Computed values

The (101) surface of BaMgSe2 (Pnma) (another cut) was studied in DFT (r2SCAN), where its surface energy equals 0.48 J/m2.
Within r2SCAN+rVV10, AlSr₂HF₆ (Pnma) is found to have a bulk modulus of 64 GPa.
Zn₁₅Cd (P-6m2) (pair: Cd Zn) was studied in a learned potential, in random cells that it relaxed and DFT didn't, where its ordering energy by a learned potential, in cells that it relaxed and DFT didn't equals -3 meV per atom.
Within hybrid DFT (HSE06), GaBO₃ (C2/c) is found to have a calculated band gap of 5.74 eV.
Within r2SCAN+D4, TeSe₃O (P1) is found to have a formation energy of -0.23 eV/atom.
Ta₄TiAlLa₄TlO₂₀ (001) (P-1) was studied in DFT (r2SCAN), where its ionization potential equals 7.41 eV.
Within DFT (r2SCAN), Na4Mo3Te5 (P21/c) is found to have a density of 5.21 g/cm³, an energy above competing phases of 138 meV/atom and a cohesive energy of 3.30 eV/atom.
Within r2SCANh, Sr₂SnGe₃P₆O₂₄ (P-1) is found to have a formation energy of -2.38 eV/atom.
rhombohedral NiLaO₃ was studied in DFT (r2SCAN), where its shear modulus equals 80 GPa and its Young's modulus equals 209 GPa.
Nb₂Ba₇O₁₂ (010) (P2/c) was studied in DFT (r2SCAN), where its surface energy equals 0.63 J/m2.
Ga₂Ti₃B₄ (P-6m2) was studied in DFT-PBEsol, where its shear modulus equals 81 GPa and its Young's modulus equals 209 GPa.
Within band alignment in G0W0 (on r2SCAN's bands), the (001) surface of Rb3Mg2ZnAs3 (Pmmn) is found to have an ionisation energy by G0W0 of 2.27 eV and an electron affinity by G0W0 of 0.32 eV.
Within r2SCAN+rVV10, Sm₃Sc(HO₂)(SeO₄)₄(OH)₃·4H₂O (P1) is found to have a formation energy of -1.58 eV/atom.
Within DFT (r2SCAN), CsNi4P3 (P4/mmm) is found to have a mean surface energy of the equilibrium shape of 0.53 J/m², a share of the equilibrium shape on its main form of face of 56 %, a flatness of the equilibrium shape of 2.47, an elongation of the equilibrium shape of 1, a sphericity of the equilibrium shape of 0.77 and a formation energy of a 5 nm particle of -0.446 eV per atom.
Within DFT (r2SCAN), Pb₃Mg₃Lu₂ (0001) (P6₃/mcm) is found to have a work function of 3.25 eV.
Within DFT-PBEsol, Hf6O11(CO3) (P-1) is found to have a volume of 11.4 Å³/atom.
Within r2SCAN+rVV10, BiCaO₂Cl (10-1) (P2₁/m) is found to have a surface energy of 0.53 J/m2.
Within DFT (r2SCAN), SnPt₄Si₃ (100) (P2₁) is found to have a work function of 4.61 eV.
η-Sn₄Au (010) (Ccce) was studied in RPBE, where its adsorption energy of O by RPBE equals 0.59 eV, its adsorption energy of CO by RPBE equals 0.03 eV and its adsorption energy of O less that of CO by RPBE equals 0.56 eV.
Within hybrid DFT (HSE06), Te₂₀O₄₁ (P1) is found to have a calculated band gap of 4.23 eV.
Within r2SCAN+rVV10, NiSc2RuTe2 (I-42d) is found to have a calculated band gap of 0.46 eV.
Within r2SCAN+U, W₁₂In₁₁CuO₄₈ (C2/m) is found to have a bulk modulus of 207 GPa.
The neutral selenium vacancy (VSe) in AlSr₃LiSb₂Se₂ (R3m) was studied in r2SCAN+rVV10, where its change of the net moment by a vacancy equals 0.00 μB.
The (130) surface of Y3IrO (Cmcm) was studied in DFT (r2SCAN), where its work function equals 3.29 eV.